According to ωB97M-V//ωB97X-D3(BJ), the gas-phase dissociative ionization e⁻ + Hf(NMe2)3(NEtMe) → Hf(NMe2)2(NEtMe) + NMe2⁺ (rearranged) + 2 e⁻ (remark: not checked against measurements) has a thermodynamic threshold energy at 0 K of 9.95 eV.